First-principles data

PET-OMat-S (machine-learned potential) gives Na substituting for W in WAl5 (P6322) (1 in 8) a substitution energy of 3.12 eV.
r²SCAN gives La2Rh2In (#127) (remark: doubtful) a density of states within about 0.2 eV of the Fermi level of 0.523 states/eV per atom.